Computed values

* tetragonal ordered Ta0.5Nb0.5 (space group P4/mmm, tetragonal): PET-OMat-S (machine-learned potential) energy relative to the P4/nmm ordering with 25% unlike pairs 4.619 meV/atom